Computed values

Calculations on gaseous AgCl(NH3) (name: amminechlorosilver) with ωB97M-V//ωB97X-D3(BJ) yield an Ag 5s character of the added electron's orbital in the dissociated anion of 77 %, a Cl 3p character of the added electron's orbital in the dissociated anion of 8 %, a contribution from outside the free atoms' occupied shells to the added electron's orbital in the fragmented anion of 12 % and a root-mean-square (RMS) radius of the attached electron's orbital in the fragmented anion of 2.3 Å.